DFT results

GaAl3N4 in Pm, #6, C_N center, 1a site at (0.39, 0, 1.0) by r2SCAN with HSE06 band edges => charge-state transition level (0/1−) referenced to the VBM 1.65 eV, charge-state transition level (0/1−) under the CBM 3.28 eV